The reaction O-H* + Ru(tmm)(CO)3 → O-Ru(CO)3(tmm·H)* (Ru(tmm)(CO)3 = tricarbonyl(trimethylenemethane)ruthenium) at a full inhibitor layer of aniline (bound by aniline → C6H6N* + H*; 1.4 per nm²), less one molecule per cell, on dried amorphous SiO2, with strained, exposed Si and 1.4 free OH per nm² (1.45 nm² cell, gas at 10 Pa) was studied in transition-state theory on r2SCAN+rVV10 (remark: not checked against measurements; one patch of a glass that a learned potential made; the product can fall back, so it assumes a further step that takes 1 s; the slab has a lower form; with estimated vibrations), where its log10(r_net / s⁻¹) per site at 150 °C, competing reactions neglected equals -6.3, its log10(r_net / s⁻¹) per site at 250 °C, competing reactions neglected equals -5.9 and its log10(r_net / s⁻¹) per site at 350 °C, competing reactions neglected equals -7.1.